DFT results

Task: estimate the LC-ωPBE-D3(BJ)/SMD//B3LYP-D4 with no outer waters result for the aqueous equilibrium [Ti(H2O)6]³⁺ + C6H4O2²⁻ ⇌ [Ti(C6H4O2)(H2O)4]⁺ + 2 H2O (ligand, in any protonation state: catecholate) (remark: the same calculation in ωB97M-V/SMD missed its lab check; the method's mean absolute error on like measurements is 10.4 log units).
Answer: log10 of the binding constant at 25 °C 42.3

Task: estimate the PBE0-D3(BJ)/SMD//B3LYP-D4 with no outer waters result for [Al(H2O)6]³⁺(aq) + C9H6NO⁻(aq) ⇌ [Al(C9H6NO)(H2O)4]²⁺(aq) + 2 H2O (ligand, in any protonation state: 8-hydroxyquinolinate) (remark: the same calculation in ωB97M-V/SMD missed its lab check; the method's mean absolute error on like measurements is 10.0 log units).
Answer: log10 of the binding constant at 25 °C 24.6

Q: What does ωB97M-V/C-PCM//B3LYP-D4 with no outer waters give for the aqueous complexation reaction Mn(C2H3O2)(H2O)4⁺ + C2H3O2⁻ = Mn(C2H3O2)2(H2O)3⁰ + H2O (ligand, in any protonation state: acetate) (remark: the same calculation in ωB97M-V/SMD missed its lab check)?
A: The log10 of the binding constant at 25 °C is 9.8.

Task: estimate the PBE0-D3(BJ)/SMD//B3LYP-D4 with no outer waters result for the ligand exchange reaction [Pt(C3H4N2)(H2O)3]²⁺ + C3H4N2 → [Pt(C3H4N2)2(H2O)2]²⁺ + H2O in water (ligand, in any protonation state: imidazole) (remark: the same calculation in ωB97M-V/SMD missed its lab check; the method's mean absolute error on like measurements is 10.0 log units).
Answer: log10 of the binding constant at 25 °C 16.4